Calculated properties

SCAN run on SrGe2I6 (No. 12) finished: electron effective mass m* = 0.47 m_e